Calculated properties

| Crystal | Symmetry | System | Theory | Result |
|---|---|---|---|---|
| ZnK₂O₂ | Ibam | - | r²SCAN+rVV10 | cell volume per atom 16 Å³/atom |
| Ti₄ScN₆ | Cmcm | neutral N monovacancy (V_N), N-rich | r²SCAN | formation energy 2.8 eV |
| Chevrel-phase Mo₃Te₄ | - | (2-1-13) face | r²SCAN+rVV10 | surface energy 0.6 J/m2 |
| MgCu2-type lanthanum dialuminide | - | - | r²SCAN, from the Fermi surface | average plasma frequency 3.83 eV |
| Mn13Si2I24 | P-3 | (0001) surface, slab: large | the study of adsorption in HSE06 (starting from r²SCAN's structures) | H adsorption energy (HSE06) -0.68 eV |
| AlBiSr₂O₆ | P2₁/c | - | r²SCAN+rVV10 | shear modulus μ 76 GPa; modulus of elasticity in tension 197 GPa |
| Rh₃GaO₆ | R-3 | - | r²SCAN | shear modulus μ 105 GPa; modulus of elasticity in tension 275 GPa |
| ZrHfBa₂N₄ | P4/nmm | (101) face | r²SCAN | surface energy 1.2 J/m2 |